Calculated properties

compound	system	functional	remark	result
OH/H-terminated Ge(100)-(2×1) (one of each per dimer, all OH on the same side of the dimer row)	surface Ge atom (bonded to 2 Ge, and to 2 O of the adsorbate; 1.6 Å below the adsorbate-free surface's top heavy atom) beside reacted RuO4 (turned into HO4Ru (with H from the slab, on Ge)), coverage 0.78 per nm²	HSE06 ΔSCF on r²SCAN+rVV10 geometries	its lab check passed, but had no case like this; a 3p hole stands in for the 3d one; other products may be lower	Ge 3d5/2 core-level binding energy (CLBE, from the surface's pre-adsorption vacuum level, aligned to one measured peak) 34.89 eV; XPS chemical shift of Ge 3d5/2 from the substrate component 0.94 eV
Cl:Si0.5Ge0.5(100)-(2×1) with both atoms of every dimer singly Cl-terminated	surface Ge atom (bonded to 2 Si and Ge, and to C of the adsorbate; 1.9 Å below the adsorbate-free surface's top heavy atom) beside reacted ZnEt2 (split into C2H5ClZn (with Cl from the slab, on Cl) and C2H5 (on Ge)), coverage 0.82 per nm²	r²SCAN ΔSCF on r²SCAN+rVV10 geometries	its lab check passed, but had no case like this; one random arrangement of the alloy; a 3p hole stands in for the 3d one; other products may be lower	Ge 3d5/2 core-level binding energy (CLBE, from the surface's pre-adsorption vacuum level, aligned to one measured peak) 34.97 eV; XPS chemical shift of Ge 3d5/2 from the substrate component -0.01 eV; initial-state Ge 3d5/2 chemical shift referenced to the substrate signal -0.17 eV; final-state (screening) contribution to the Ge 3d5/2 binding energy shift from the substrate line 0.16 eV
low-cristobalite SiO2 (101) facet terminated by single silanols at 4.9/nm²	Ge atom (in C6H18Cl2GeSbSi2; bonded to 2 Cl and Sb, and to O of the surface) of the adsorbed product of the step O-GeCl3* + Sb(SiMe3)3 → O-GeCl2(Sb(SiMe3)2)* + SiMe3Cl (earlier: GeCl4 binds at O-H and loses Cl as HCl), coverage 0.61 per nm²	HSE06 ΔSCF on r²SCAN+rVV10 geometries	its lab check passed, but had no case like this; a 3p hole stands in for the 3d one; the product may have lower forms; less sure, as electrons probably drifted into a level that the hole pulls down	Ge 3d5/2 core-level binding energy (CLBE, from the surface's pre-adsorption vacuum level, aligned to one measured peak) 37.49 eV